First-principles data

TS3 (aqueous Sc–O cleavage by HF₂⁻, ScCl₂(H₂O)-OSc(OH)₂(H₂O) cluster model of Sc₂O₃), 3 further explicit waters, etchant at 1 mol/L, a path on which the metal first binds the new group; at this point: 2 H transfers; ωB97M-V/SMD//B3LYP-D4; Wiberg bond index (WBI) for the Sc-O bond to the departing group 0.28; IAO charge on the central Sc atom 1.21 e; IAO charge q(O) of the leaving atom -0.79 e